Calculations on Al3As2Sb (P3m1, No. 156) with r²SCAN yield a theoretical density of 3.905 g/cm³, a mean nearest-neighbor separation of 2.492 Å, an a-axis length of 4.132 Å, a lattice parameter c of 10.14 Å and an average Al-site bond length (4 nearest neighbors) of 2.534 Å. Calculations on the Ta-Pd-Pt compound Ta4PdPt5 (Amm2, No. 38) with GGA-PBEsol yield an E_form of -0.6 eV/atom. With r²SCAN, we obtain for BiNa2IO6 (Fm-3m, No. 225) (remark: doubtful: two programs disagree under PBEsol) a hole effective mass (harmonic mean over directions) of 0.556 m₀. Calculations on Ba2CN2BrCl (Cm, No. 8) with SevenNet-0+D3(BJ) (machine-learned potential) yield a V/N of 26 Å^3/atom.